First-principles data

When orthorhombic IrRh$_2$Co (#47) is calculated with DFT-r2SCAN, the maximum ρλ over the transport axes is 10.1 ×10⁻¹⁶ Ω m².